Computed values

When NiSb3 (Im-3) (cell and coordinates from the r²SCAN meta-GGA) is calculated with r2SCAN + Boltzmann transport with a constant mean free path (remark: this method missed its lab check), the low-field ordinary Hall constant at 295 K (positive if hole-like) is -7.47 ×10⁻¹⁰ m³/C.
We ran LAK + Boltzmann transport with a constant relaxation time on Y5Pt3 (P63/mcm) (r2SCAN structure) (remark: the same calculation in r2SCAN missed its lab check on Hall coefficients for a constant mean free path; the mean Hall coefficient's sign depends on the scattering that is assumed; so anisotropic that a polycrystal's value can lie far from the mean) and found that its normal Hall coefficient at 295 K (low field along a, negative for n-type conduction) is 0.935 ×10⁻¹⁰ m³/C, its low-field ordinary Hall coefficient RH at 295 K for B ∥ c is -1.54 ×10⁻¹⁰ m³/C and its directional mean of the ordinary Hall coefficient for ωcτ ≪ 1 at 295 K (RH < 0 for electrons) is 0.110 ×10⁻¹⁰ m³/C.
We ran LAK + Boltzmann transport with a constant relaxation time on LaNi2B2C (I4/mmm) (cell and coordinates from the r²SCAN meta-GGA) (remark: the same calculation in r2SCAN missed its lab check on Hall coefficients for a constant mean free path; a component's sign depends on the scattering that is assumed) and found that its normal Hall coefficient at 295 K (low field along a, negative for n-type conduction) is -0.998 ×10⁻¹⁰ m³/C, its low-field ordinary Hall coefficient RH at 295 K for B ∥ c is -0.417 ×10⁻¹⁰ m³/C and its directional mean of the ordinary Hall coefficient for ωcτ ≪ 1 at 295 K (RH < 0 for electrons) is -0.804 ×10⁻¹⁰ m³/C.
We ran LAK + Boltzmann transport with a constant relaxation time on SrRh2P2 (I4/mmm) (r2SCAN structure) (remark: the same calculation in r2SCAN missed its lab check on Hall coefficients for a constant mean free path; the mean Hall coefficient's sign depends on the scattering that is assumed) and found that its normal Hall coefficient at 295 K (low field along a, negative for n-type conduction) is 0.302 ×10⁻¹⁰ m³/C, its low-field ordinary Hall coefficient RH at 295 K for B ∥ c is 0.455 ×10⁻¹⁰ m³/C and its directional mean of the ordinary Hall coefficient for ωcτ ≪ 1 at 295 K (RH < 0 for electrons) is 0.353 ×10⁻¹⁰ m³/C.
When LiLaBi2 (P4/nmm) (cell and coordinates from the r²SCAN meta-GGA) is calculated with PBEsol + Boltzmann transport with a constant relaxation time (remark: the same calculation in r2SCAN missed its lab check on Hall coefficients for a constant mean free path; without dispersion, so weakly bound layers or chains may lie too far apart; so anisotropic that a polycrystal's value can lie far from the mean), the normal Hall coefficient at 295 K (low field along a, negative for n-type conduction) is -23.0 ×10⁻¹⁰ m³/C, the low-field ordinary Hall coefficient RH at 295 K for B ∥ c is 0.370 ×10⁻¹⁰ m³/C and the directional mean of the ordinary Hall coefficient for ωcτ ≪ 1 at 295 K (RH < 0 for electrons) is -15.2 ×10⁻¹⁰ m³/C.
When K3Au5Pb (Imma) (r2SCAN structure, axes a < c < b) is calculated with LAK + Boltzmann transport with a constant relaxation time (remark: the same calculation in r2SCAN missed its lab check on Hall coefficients for a constant mean free path; a component's sign depends on the scattering that is assumed; so anisotropic that a polycrystal's value can lie far from the mean), the normal Hall coefficient at 295 K (low field along a, negative for n-type conduction) is -53.8 ×10⁻¹⁰ m³/C, the low-field Hall coefficient R0 for H ∥ b at T = 295 K is 4.39 ×10⁻¹⁰ m³/C, the low-field ordinary Hall coefficient RH at 295 K for B ∥ c is -15.0 ×10⁻¹⁰ m³/C and the directional mean of the ordinary Hall coefficient for ωcτ ≪ 1 at 295 K (RH < 0 for electrons) is -21.5 ×10⁻¹⁰ m³/C.
When MnP-type WP (Pnma) (r2SCAN-relaxed structure, b < a < c) is calculated with HSE06 + Boltzmann transport with a constant mean free path (remark: the same calculation in r2SCAN missed its lab check; so anisotropic that a polycrystal's value can lie far from the mean), the normal Hall coefficient at 295 K (low field along a, negative for n-type conduction) is -3.05 ×10⁻¹⁰ m³/C, the low-field Hall coefficient R0 for H ∥ b at T = 295 K is -6.58 ×10⁻¹⁰ m³/C, the low-field ordinary Hall coefficient RH at 295 K for B ∥ c is 3.17 ×10⁻¹⁰ m³/C and the directional mean of the ordinary Hall coefficient for ωcτ ≪ 1 at 295 K (RH < 0 for electrons) is -2.15 ×10⁻¹⁰ m³/C.
We ran r2SCAN + Boltzmann transport with a constant relaxation time on La2IrIn8 (P4/mmm) (cell and coordinates from the r²SCAN meta-GGA) (remark: this method missed its lab check on Hall coefficients for a constant mean free path; so anisotropic that a polycrystal's value can lie far from the mean) and found that its normal Hall coefficient at 295 K (low field along a, negative for n-type conduction) is -2.53 ×10⁻¹⁰ m³/C, its low-field ordinary Hall coefficient RH at 295 K for B ∥ c is -4.65 ×10⁻¹⁰ m³/C and its directional mean of the ordinary Hall coefficient for ωcτ ≪ 1 at 295 K (RH < 0 for electrons) is -3.24 ×10⁻¹⁰ m³/C.
We ran r2SCAN + Boltzmann transport with electron-phonon scattering on HfVSi (P4/nmm) (remark: this method missed its lab check on Hall coefficients for a constant mean free path; so anisotropic that a polycrystal's value can lie far from the mean) and found that its normal Hall coefficient at 295 K (low field along a, negative for n-type conduction) is 2.91 ×10⁻¹⁰ m³/C, its low-field ordinary Hall coefficient RH at 295 K for B ∥ c is 1.04 ×10⁻¹⁰ m³/C, its directional mean of the ordinary Hall coefficient for ωcτ ≪ 1 at 295 K (RH < 0 for electrons) is 2.28 ×10⁻¹⁰ m³/C and its phonon-limited μH at 295 K (from directional averages) is 15 cm²/(V s).
We ran HSE06 + Boltzmann transport with a constant relaxation time on AlB2-type MgB2 (cell and coordinates from the r²SCAN meta-GGA) (remark: the same calculation in r2SCAN missed its lab check on Hall coefficients for a constant mean free path) and found that its normal Hall coefficient at 295 K (low field along a, negative for n-type conduction) is -0.528 ×10⁻¹⁰ m³/C, its low-field ordinary Hall coefficient RH at 295 K for B ∥ c is 2.15 ×10⁻¹⁰ m³/C and its directional mean of the ordinary Hall coefficient for ωcτ ≪ 1 at 295 K (RH < 0 for electrons) is 0.366 ×10⁻¹⁰ m³/C.
We ran LAK + Boltzmann transport with a constant mean free path on Zr5Ge3 (P63/mcm) (cell and coordinates from the r²SCAN meta-GGA) (remark: the same calculation in r2SCAN missed its lab check) and found that its normal Hall coefficient at 295 K (low field along a, negative for n-type conduction) is -1.63 ×10⁻¹⁰ m³/C, its low-field ordinary Hall coefficient RH at 295 K for B ∥ c is 9.19 ×10⁻¹⁰ m³/C and its directional mean of the ordinary Hall coefficient for ωcτ ≪ 1 at 295 K (RH < 0 for electrons) is 1.98 ×10⁻¹⁰ m³/C.
We ran r2SCAN + spin-orbit coupling + Boltzmann transport with a constant relaxation time on C15 LaOs2 (Fd-3m) (cell and coordinates from the r²SCAN meta-GGA) (remark: the same calculation in r2SCAN missed its lab check on Hall coefficients for a constant mean free path) and found that its low-field ordinary Hall constant at 295 K (positive if hole-like) is 0.249 ×10⁻¹⁰ m³/C.